Computed values

At the PET-OMat-S (machine-learned potential) level, Ge₂As₂S₂Te₃ (Cm, no. 8) shows a volume per atom of 28 Å^3/atom.